Computed values

According to HSE06 ΔSCF on r2SCAN+rVV10 geometries, a surface Si atom (bonded to H and 3 Si, and to B of the adsorbate; level with the adsorbate-free surface's top heavy atom) beside intact adsorbed BH3 on H/Si(111) (1 ML, one H on each top Si) (surface coverage 0.87 nm⁻²) (remark: its lab check passed, but had no case like this) has an E<sub>B</sub>(Si 2p3/2) (adsorbate-free surface E<sub>vac</sub> = 0, calibrated to one experimental line) of 105.01 eV and a Si 2p3/2 binding energy shift relative to the substrate peak of 0.94 eV.
At the r2SCAN ΔSCF on r2SCAN+rVV10 geometries level, a Si atom (bonded to 3 H and N; Si-N 1.75 Å; one of 2 alike) of intact adsorbed trisilylamine on fluorinated monoclinic HfO<sub>2</sub>(-111) surface (18.3 F/nm²) (surface coverage 0.76 nm⁻²) (remark: its lab check passed, but had no case like this; the surface is metastable, as it has a lower form; a bond of the surface opens) shows an E<sub>B</sub>(Si 2p3/2) (adsorbate-free surface E<sub>vac</sub> = 0, calibrated to one experimental line) of 106.72 eV.
According to PBEsol ΔSCF on r2SCAN+rVV10 geometries, a surface Si atom (bonded to 3 Co and 3 Si, and to Cl of the adsorbate; 0.1 Å below the adsorbate-free surface's top heavy atom; one of 2 alike) beside reacted NbCl5 (split into Cl3Nb (on Co and Si) and 2 × Cl (on Si)) on bare CoSi2(111), ending in a Si-Co-Si trilayer (coverage 0.91 per nm²) (remark: its lab check passed, but had no case like this; other products may be lower) has a BE(Si 2p3/2) relative to the Fermi edge with single-line experimental calibration of 99.87 eV and a Si 2p3/2 binding energy shift relative to the substrate peak of 0.30 eV.
At the HSE06 ΔSCF on r2SCAN+rVV10 geometries level, a Si atom (in C4H12NSi; bonded to 2 H and N, and to O of the surface) of the adsorbed product of the step O-H* + SiH2(NEt2)2 → O-SiH2(NEt2)* + HNEt2 on Ge(100)-(2×1) with one OH and one H coadsorbed on each dimer in a non-alternating arrangement along the row (surface coverage 0.78 nm⁻²) (remark: its lab check passed, but had no case like this; the product may have lower forms) shows an E<sub>B</sub>(Si 2p3/2) (adsorbate-free surface E<sub>vac</sub> = 0, calibrated to one experimental line) of 105.91 eV.
At the r2SCAN ΔSCF on r2SCAN+rVV10 geometries level, a surface Si atom (bonded to 3 N, and to F of the adsorbate; 0.3 Å below the adsorbate-free surface's top heavy atom; one of 3 alike) beside the adsorbed product of the step WF5* → WF4* + F* (earlier: WF6 dissociates at its bond to F) on adsorbate-free β-Si<sub>3</sub>N<sub>4</sub>(0001) (surface coverage 0.67 nm⁻²) (remark: its lab check passed, but had no case like this; the surface is metastable, as it has a lower form; the product may have lower forms) shows an E<sub>B</sub>(Si 2p3/2) (adsorbate-free surface E<sub>vac</sub> = 0, calibrated to one experimental line) of 108.10 eV, a Si 2p3/2 binding energy shift relative to the substrate peak of 1.29 eV, an initial-state contribution to the Si 2p3/2 core-level shift relative to the substrate peak of 1.09 eV and a Si 2p3/2 XPS shift due to final-state effects, measured from the substrate's own peak of 0.20 eV.
At the HSE06 ΔSCF on r2SCAN+rVV10 geometries level, a surface Si atom (bonded to 3 Ge, and to Zr of the adsorbate; 0.2 Å above the adsorbate-free surface's top heavy atom) beside the adsorbed product of the step Si-H* + ZrCp(NMe2)3 → Si-Zr(C5H5)(NMe2)2* + HNMe2 on H-terminated Si<sub>0.5</sub>Ge<sub>0.5</sub>(100)-(2×1) (one H per dimer atom) (surface coverage 0.82 nm⁻²) (remark: its lab check passed, but had no case like this; one random arrangement of the alloy; the product may have lower forms) shows an E<sub>B</sub>(Si 2p3/2) (adsorbate-free surface E<sub>vac</sub> = 0, calibrated to one experimental line) of 103.66 eV and a Si 2p3/2 binding energy shift relative to the substrate peak of -0.34 eV.
At the r2SCAN ΔSCF on r2SCAN+rVV10 geometries level, a Si atom (bonded to 2 H and 2 N, and to 2 Cu of the surface) of intact adsorbed SiH2(NEt2)2 on adsorbate-free Cu(111) (surface coverage 0.67 nm⁻²) (remark: its lab check passed, but had no case like this) shows a BE(Si 2p3/2) relative to the Fermi edge with single-line experimental calibration of 100.73 eV.
According to HSE06 ΔSCF on r2SCAN+rVV10 geometries, a Si atom (in a molecule with no bond to the surface; bonded to 2 C and 2 Cl) of intact adsorbed SiMe2Cl2 on amorphous SiO<sub>2</sub> bearing 4.1 OH groups per square nanometer (surface coverage 0.69 nm⁻²) (remark: its lab check passed, but had no case like this; one small patch, and a learned potential made the glass; the surface is metastable, as it has a lower form) has an E<sub>B</sub>(Si 2p3/2) (adsorbate-free surface E<sub>vac</sub> = 0, calibrated to one experimental line) of 107.77 eV and a Si 2p3/2 binding energy shift relative to the substrate peak of -1.14 eV.
According to r2SCAN ΔSCF on r2SCAN+rVV10 geometries, a surface Si atom (bonded to 4 Ni, and to Cl and Nb of the adsorbate; 0.2 Å above the adsorbate-free surface's top heavy atom) beside reacted NbCl5 (split into Cl3Nb (on Ni and Si), Cl (on Si) and Cl (on Ni and Si)) on pristine (010) facet of Pnma NiSi (smallest lattice constant b) (surface coverage 0.89 nm⁻²) (remark: its lab check passed, but had no case like this; the thin slab distorts; the surface is metastable, as it has a lower form; other products may be lower) has a BE(Si 2p3/2) relative to the Fermi edge with single-line experimental calibration of 99.50 eV, a Si 2p3/2 binding energy shift relative to the substrate peak of -0.06 eV, an initial-state contribution to the Si 2p3/2 core-level shift relative to the substrate peak of -0.03 eV and a Si 2p3/2 XPS shift due to final-state effects, measured from the substrate's own peak of -0.03 eV.
According to RPBE ΔSCF on r2SCAN+rVV10 geometries, a Si atom (in C5H16NSi2; bonded to N and 2 C, and to Co of the surface) of reacted SiMe3(NHSiMe3) (split into C5H16NSi2 (on Co) and CH3 (on Co)) on adsorbate-free Co(0001) (surface coverage 0.68 nm⁻²) (remark: its lab check passed, but had no case like this; other products may be lower) has a BE(Si 2p3/2) relative to the Fermi edge with single-line experimental calibration of 99.91 eV.
At the PBEsol ΔSCF on r2SCAN+rVV10 geometries level, a Si atom (bonded to 4 F, and to 2 O of the surface) of intact adsorbed SiF4 on hydroxylated monoclinic ZrO2(-111), with 4.5 bridging OH per nm² (coverage 0.75 per nm²) (remark: its lab check passed, but had no case like this; a bond of the surface opens) shows an E<sub>B</sub>(Si 2p3/2) (adsorbate-free surface E<sub>vac</sub> = 0, calibrated to one experimental line) of 107.65 eV.
According to r2SCAN ΔSCF on r2SCAN+rVV10 geometries, a Si atom (in Cl3Si; bonded to 3 Cl, and to Ti of the surface) of the adsorbed product of the step SiCl3* → SiCl2* + Cl* (earlier: Si2Cl6 dissociates at its bond to SiCl3; SiCl3 = trichlorosilyl) on clean TiN(100) surface (surface coverage 0.86 nm⁻²) (remark: its lab check passed, but had no case like this; the program warned about the relaxation's electronic state; the product may have lower forms) has a BE(Si 2p3/2) relative to the Fermi edge with single-line experimental calibration of 101.90 eV.
At the RPBE ΔSCF on r2SCAN+rVV10 geometries level, a Si atom (in SiH2; bonded to 2 H, and to 2 Pt of the surface) of the adsorbed product of the step SiH2Cl* → SiH2* + Cl* (earlier: SiH2Cl2 dissociates at its bond to Cl) on bare Pt(111) (coverage 0.94 per nm²) (remark: its lab check passed, but had no case like this; the program warned about the relaxation's electronic state; the product may have lower forms) shows a BE(Si 2p3/2) relative to the Fermi edge with single-line experimental calibration of 99.38 eV.
According to PBEsol ΔSCF on r2SCAN+rVV10 geometries, a Si atom (in Cl3Si; bonded to 3 Cl, and to O of the surface) of the adsorbed product of the step Si2Cl6 → SiCl3* + SiCl3* (SiCl3 = trichlorosilyl) on clean MgO(100) surface (surface coverage 0.71 nm⁻²) (remark: its lab check passed, but had no case like this; the product may have lower forms) has an E<sub>B</sub>(Si 2p3/2) (adsorbate-free surface E<sub>vac</sub> = 0, calibrated to one experimental line) of 107.99 eV.